{"formula": "NaLaTi2O6", "sg": "P4/mmm", "case": "at 12 GPa", "xc": "revPBE+U", "atomic volume [Å³ per atom]": 11.5}
{"formula": "Mn2SSe", "sg": "P3m1", "xc": "PET-OMat-S (machine-learned potential)", "remark": "not the ground state; without LO-TO splitting", "highest phonon wavenumber at q = 0 (without LO–TO splitting) [cm-1]": 267}
{"formula": "ordered W0.5Mo0.5SSe", "sg": "No. 156", "case": "+2% biaxial strain in the (0001) plane", "xc": "r2SCAN+rVV10", "atomic volume [Å³ per atom]": 19.9}
{"formula": "silver sulfide bromide (Ag3SBr)", "sg": "No. 155", "xc": "DFT-PBEsol", "ΔHf [eV atom⁻¹]": -0.15}
{"formula": "Ta2NbP3", "sg": "No. 187", "xc": "PET-OMAD-S (machine-learned potential)", "arithmetic mean of the Voigt and Reuss shear moduli [GPa]": 108.5, "Young's modulus E in the Hill approximation [GPa]": 273.3, "single-crystal elastic constant C11 [GPa]": 258.0, "single-crystal elastic constant C12 [GPa]": 113.6, "single-crystal elastic constant C13 [GPa]": 159.2, "single-crystal elastic constant C33 [GPa]": 388.3}
{"formula": "W2MoS9", "sg": "No. 65", "xc": "DFT (r2SCAN)", "crystal density [g/cm³]": 3.767, "average nearest-neighbour interatomic distance [Å]": 2.332, "lattice parameter along the a axis [Å]": 9.067, "length of lattice vector b [Å]": 15.70, "cell parameter along the c axis [Å]": 4.659, "mean S-site bond distance (CN = 2) [Å]": 2.338}
{"formula": "Ti3TlN", "sg": "Pm-3m", "xc": "SevenNet-l3i5 (machine-learned potential)", "atomic volume [Å³ per atom]": 15.0}
{"formula": "Y6AlN7", "sg": "C2/m", "xc": "DFT-PBE", "mean Y-site bond distance (CN = 6) [Å]": 2.428}
{"formula": "beryllium (Be)", "sg": "No. 229", "xc": "r2SCAN+D3(BJ)", "remark": "doubtful", "N(E) within ~0.2 eV of EF [states/eV per atom]": 0.117}
{"formula": "ordered Y2S1.5Te1.5", "sg": "No. 160", "xc": "PBE+D3(BJ)", "ΔHf [eV atom⁻¹]": -1.72}
{"formula": "α-thallium", "case": "at 3 GPa", "xc": "DFT-PBEsol", "N(E) within ~0.2 eV of EF [states/eV per atom]": 0.423, "⟨vF⟩ [10⁵ m/s]": 11.40}
{"formula": "Cd2SSe", "sg": "P4/mmm", "xc": "DFT-PBE", "single-crystal elastic constant C44 [GPa]": 29.41}
{"formula": "fluorite calcium fluoride", "case": "-1% biaxial strain in the (001) plane", "xc": "DFT-PBE", "effective mass of electrons [m0]": 0.55}
{"formula": "PbV2SnO6", "sg": "No. 225", "xc": "DFT-PBE", "N(E) within ~0.2 eV of EF [states/eV per atom]": 0.350, "spin polarization P close to the Fermi level [%]": 14.06, "largest local magnetic moment (spin contribution) [μB]": 0.304}
{"formula": "gallium phosphide (GaP)", "sg": "No. 166", "case": "at 12 GPa", "xc": "revPBE+D3(BJ)", "directionally averaged hole effective mass (harmonic mean) [m0]": 0.252, "measured": "GaP (F-43m) at ambient pressure: hole mass 0.67 m_e (300 K)"}
{"formula": "Nb2AlNi", "sg": "No. 25", "case": "at 8 GPa", "xc": "PBE+rVV10L", "calculated energy band gap [eV]": 0.00}